Calculated properties

formula	symmetry	system	functional	remark	result
Mg-In compound Mg2In3	R-3m	neutral indium vacancy (next to 6 In and 6 Mg), 35-atom cell, In-rich	PET-MAD-S 1.6 (machine-learned potential)	doubtful: it relaxed to a cell whose proportions differ from the given one's by over 8%	formation enthalpy 0.82 eV
ordered MgSe0.5Te0.5(110) slab	P4/mmm	8.6 Å film	r²SCAN+SOC	doubtful: it includes the strain energy of another functional's geometry	specific surface energy 0.27 J m⁻²
BaMgSnAs2 (barium magnesium tin arsenide)	Cmc2_1	(100) surface plane, 4.5 Å film	WC	-	electron affinity χ 1.77 eV
Li3Tl2Br5 (lithium thallium bromide)	C2/m	(010) surface plane, 8.3 Å film	HSE06	-	IP 6.90 eV